{"compound": "As₂O₈ScY", "space_group": "I4̄m2", "system": "neutral missing arsenic atom (site 2 of 2), calculated in a cell of 36 atoms", "method": "r2SCAN+rVV10", "theoretical maximum bandgap in the neighbourhood of the Fermi energy [eV]": 2.123, "theoretical energy gap between occupied and unoccupied states [eV]": 0.276}
{"compound": "Hf2Zr2S7Se", "space_group": "Cm", "method": "r2SCAN+D3(BJ)", "unit cell dimension a [Å]": 13.41, "lattice constant b [Å]": 3.659, "c [Å]": 12.68, "calculated density [g/cm3]": 5.107, "average nearest-neighbour interatomic distance [Å]": 2.547, "conventional unit cell angle β [°]": 118.2}